When CuPd(110)/Pd2Si(11−21) is calculated with r²SCAN+rVV10, the interfacial work of separation is 3.38 J m-2, the work of adhesion (limited to the metal's work of cohesion) is 3.38 J m-2, the contact angle (CA) is 43 ° and the interlayer distance at the interface is 1.64 Å.
When Nb(110)/baddeleyite-structured HfO2(001) is calculated with r²SCAN+rVV10 with HSE06 band edges, the Φ_Bn is 1.40 eV.
We ran r²SCAN+rVV10 on α-Pt2Si(101) covered by hexagonal AlB2(0001) and found that its interfacial work of separation is 3.27 J m-2, its shortest distance across the interface is 2.32 Å and its contact potential difference V_CPD is -0.41 eV.
We ran r²SCAN+rVV10 with HSE06 band edges on the cubic TiPtSn(110)/c-BN(110) interface and found that its E_v(TiPtSn) - E_v(BN) is 2.14 eV and its E_c(TiPtSn) - E_c(BN) is -2.44 eV.
When Mo3Ge/GaP(110) is calculated with r2SCAN, the energy per unit interface area is 1.19 J m-2.
We ran r²SCAN+rVV10 on P63/mmc Tc(10-11) on I-42m Cu2CdSnS4(103) and found that its shortest distance across the interface is 2.30 Å and its interface dipole potential step ΔV is -0.46 eV.
When monoclinic MnPS3(001) covered by cubic TiC(100) is calculated with r²SCAN+rVV10 (remark: this method failed a lab check: work of separation), the interfacial work of separation is 0.46 J m-2.
We ran r²SCAN+rVV10 on InSe(0001) (P63/mmc) covered by B2 ErMg(111) and found that its shortest distance across the interface is 2.57 Å and its interface dipole potential step ΔV is -2.56 eV.
When Hf on ZnSe(001) is calculated with r2SCAN, the energy per unit interface area is -0.49 J m-2.
When Mo(110)/YF3(010) is calculated with r²SCAN+rVV10 with HSE06 band edges, the Φ_Bn is 3.46 eV.
We ran r²SCAN with hybrid band edges on the amorphous Tm0.9La0.1O1.5/Ga2AsSb insulator-semiconductor interface (remark: a learned potential made the glass; this method failed its lab check; 4f levels left out) and found that its E_c(Tm0.9La0.1O1.5) - E_c(Ga2AsSb) is 2.437 eV and its E_v(Ga2AsSb) - E_v(Tm0.9La0.1O1.5) is 2.782 eV.
We ran r²SCAN+rVV10 on tetragonal Ga2AsP(112) [zincblende (110)] covered by zircon-type HfSiO4(101) and found that its interfacial work of separation is 0.58 J m-2, its shortest distance across the interface is 1.99 Å and its interface dipole potential step ΔV is -0.34 eV.
When ScSi/Si(110), with Se segregation is calculated with r2SCAN, the energy per unit interface area is 0.63 J m-2.
When TiGa3 on 6H-SiC(000-1) is calculated with r2SCAN, the energy per unit interface area is 1.33 J m-2.
When the MgSe/InP heterojunction grown on MgSe(110) is calculated with HSE06+SOC (remark: this method failed a lab check: barrier for electrons), the E_c(InP) - E_c(MgSe) is -0.806 eV.
When cubic InAs(110) covered by wolframite InNbO4(110) is calculated with r²SCAN+rVV10, the interfacial work of separation is 0.62 J m-2, the shortest distance across the interface is 2.06 Å and the interface dipole potential step ΔV is 0.16 eV.
We ran r²SCAN+rVV10 on monoclinic SrBi2O4(100) covered by tetragonal CrO2(100) and found that its shortest distance across the interface is 2.91 Å and its interface dipole potential step ΔV is 1.37 eV.
We ran r2SCAN on NbCrN/3C-SiC(001) and found that its energy per unit interface area is 0.54 J m-2.
We ran r²SCAN with hybrid band edges on the amorphous Ge0.6Mg0.4O1.6/4H-SiC insulator-semiconductor interface (remark: a learned potential made the glass) and found that its E_v(4H-SiC) - E_v(Ge0.6Mg0.4O1.6) is 2.84 eV.
When the SrTi0.5Sn0.5O3/SrSnO3 heterojunction grown on PrScO3(001) is calculated with a dielectric-dependent hybrid+SOC, the E_v(SrTi0.5Sn0.5O3) - E_v(SrSnO3) is 0.422 eV, the calculated E_g(SrTi0.5Sn0.5O3) is 5.014 eV and the calculated E_g(SrSnO3) is 4.331 eV.
We ran r²SCAN+rVV10 with HSE06 band edges on P6422 TaSi2(0001) on Fm-3m CaO(100) (remark: this method failed a lab check: a barrier's change between two metals on one substrate) and found that its Φ_Bn is 1.43 eV and its Φ_Bp is 3.88 eV.
We ran r2SCAN on MoAl5/InAlP2(001) and found that its energy per unit interface area is 0.87 J m-2.
We ran r²SCAN+rVV10 with HSE06 band edges on the cubic Sc2O3(100)/SnSe(010) (Cmcm) interface and found that its E_v(Sc2O3) - E_v(SnSe) is -3.37 eV and its E_c(Sc2O3) - E_c(SnSe) is 1.82 eV.
When the InP/In0.625Al0.375As0.4375P0.5625 heterojunction grown on InP(110) is calculated with HSE06+SOC, the E_c(In0.625Al0.375As0.4375P0.5625) - E_c(InP) is 0.228 eV, the E_v(InP) - E_v(In0.625Al0.375As0.4375P0.5625) is -0.084 eV, the calculated E_g(InP) is 1.384 eV and the calculated E_g(In0.625Al0.375As0.4375P0.5625) is 1.528 eV.